{"compound": "CeFe2Al10(001) slab", "space_group": "No. 63", "system": "Al termination above Al and Fe2Al2 and, on the other side, CeAl4 termination above Al", "method": "r2SCAN", "surface energy averaged over both terminations [J/m²]": 1.27, "azimuthally averaged mean surface stress (tensile > 0) [N/m]": 1.2}
{"compound": "MgCdGe2As4", "space_group": "No. 82", "system": "Ge vacancy, site 2d at 0 0.5 0.75", "method": "r²SCAN+rVV10 with HSE06 band edges", "remark": "further charges may be stable", "charge-state transition level (+2/0) referenced to the VBM [eV]": 0.04, "charge-state transition level (+2/0) under the CBM [eV]": 1.07, "charge-state transition level (0/-2) referenced to the VBM [eV]": 1.06, "charge-state transition level (0/-2) under the CBM [eV]": 0.05}
{"compound": "Cu2ZrTe3", "space_group": "No. 12", "system": "interstitial Zr", "method": "r²SCAN+rVV10 with HSE06 band edges", "remark": "further charges may be stable", "no. of unpaired e⁻ (charge +3)": 1}
{"compound": "Mn3SnN antiperovskite", "system": "Mn/Sn site exchange, charge: 0", "method": "r2SCAN", "energy cost of swapping two nearby atoms [eV]": 3.17}
{"compound": "wurtzite AlN", "system": "Co at the Al position", "method": "HSE06", "zero-phonon transition energy for electron capture by the q = 0 defect [eV]": 3.57, "E_rel (e⁻ capture at q = 0) [eV]": 0.65, "mean phonon energy of the q → q − 1 electron-capture transition with q = 0 [meV]": 90, "Huang–Rhys factor S (lower bound, electron capture, q = 0)": 7.2, "classical CC-diagram barrier to nonradiative electron trapping by a defect of charge 0 [eV]": 3.27, "vertical emission energy for radiative electron capture by the 0 state [eV]": 2.92}
{"compound": "CaMg(AsO4)F", "space_group": "No. 15", "system": "N at the O position, site 8f at 0.11 0.22 0.62, in the growth that favours it most", "method": "r²SCAN with HSE06 band edges", "defect formation energy ΔHD,q (q = +1, EF = EV) [eV]": 1.94, "defect formation energy ΔHD,q (q = 0, EF = EV) [eV]": 3.59, "defect formation energy ΔHD,q (q = -1, EF = EV) [eV]": 6.50}
{"compound": "Na3AgO2", "space_group": "Ibam", "system": "N on O's site, in the growth that favours it most", "method": "r²SCAN with HSE06 band edges", "defect formation energy ΔHD,q (q = +1, EF = EV) [eV]": 4.14, "defect formation energy ΔHD,q (q = 0, EF = EV) [eV]": 3.81, "defect formation energy ΔHD,q (q = -1, EF = EV) [eV]": 5.42}
{"compound": "SbPO4(001) slab", "space_group": "No. 11", "system": "Sb termination above 2 O", "method": "r²SCAN+rVV10", "outward relaxation of surface Sb atoms relative to the slab center [Å]": -0.04}
{"compound": "2H-ZnSe", "system": "Se vacancy", "method": "DD-RSH-CAM", "charge-state transition level (+2/0) referenced to the VBM [eV]": 1.73, "charge-state transition level (+2/0) under the CBM [eV]": 1.39}
{"compound": "monoclinic HfO2", "space_group": "P21/c", "system": "Sc on Hf's site next to Sr on Hf's site", "method": "HSE06", "binding energy (isolated defects minus complex) for (Sc(Hf)–Sr(Hf))^{-3} formed from Sc(Hf)^{-1} + Sr(Hf)^{-2} [eV]": -0.33}
{"compound": "YAg3P2S8(001) slab", "space_group": "No. 15", "system": "S termination above 2 S, P and S, from the bulk band edges", "method": "r2SCAN", "E_vac − E_VBM [eV]": 6.69}
{"compound": "Ca2CoSbO6", "space_group": "P21/c", "system": "(10-1) surface, ending in 2 O over O, from the bulk band edges", "method": "r²SCAN+U", "E_vac − E_VBM [eV]": 6.30}